tetragonal TeMoO6 (P4/mmm), pressure: 4.5 GPa
functional: DFT-r2SCAN
density: 5.043 g/cm³
mean distance to the nearest neighbour: 1.872 Å
mean distance from the Te site to its 6 nearest neighbours: 1.872 Å

monoclinic LaYCo4P4 (lanthanum yttrium cobalt phosphide) (C2/m), (001) in-plane biaxial strain of -2%
functional: DFT-PBE
longest distance from Co to its first shell of neighbours: 2.329 Å
strain normal to the (001) plane: 1.028 %

monoclinic Si3Ge5 (Cm)
functional: GFN1-xTB (tight binding)
volume: 23.4 Å³ per atom

hexagonal NbSiC2 (P6_3mc)
functional: DFT-PBEsol
volume: 12.1 Å³ per atom

B2 TiFe, pressure: 2 GPa
functional: DFT-PBE
remark: doubtful
density of states within about 0.2 eV of the Fermi level: 0.278 states/eV per atom

orthorhombic Pt2Ge (platinum germanide) (Pnma)
functional: DFT-PBE
density of states within about 0.4 eV of the Fermi level: 0.252 states/eV per atom

Pr2CN2O2 (P-3m1), +0.75% uniaxial strain along [11-20]
functional: SevenNet-0 (machine-learned potential)
energy relative to the unstrained cell: 0.285 meV/atom
uniaxial stress, positive in tension: 0.742 GPa

trigonal MgCd3Zn4O8 (magnesium cadmium zinc oxide) (P3m1), uniaxial strain ε = +0.5% along [0001]
functional: DFT-PBE
mean transverse strain: -0.183 %

LiAsSe2 (C2/m), started as P-1
functional: DFT-PBEsol
formation energy: -0.55 eV per atom

RbCl (Pm-3m), +1% biaxial strain in the (110) plane
functional: DFT-PBEsol
energy relative to the unstrained cell: 0.541 meV/atom
mean in-plane stress, positive in tension: 0.357 GPa

monoclinic Ru2Rh intermetallic (C2/c), uniaxial strain ε = -2.4% along [001]
functional: DFT-PBEsol
density of states within about 0.2 eV of the Fermi level: 0.858 states/eV per atom

alpha-Si3N4 (P31c), uniaxial strain ε = -3% along [1-100]
functional: DFT-PBEsol
energy relative to the unstrained cell: 9.750 meV/atom
uniaxial stress, positive in tension: -9.700 GPa